First-principles data

r2SCAN meta-GGA predicts that Ca16Zr6TiSn9N32(110) surface in No. 12 has a surface energy of 0.93 J/m².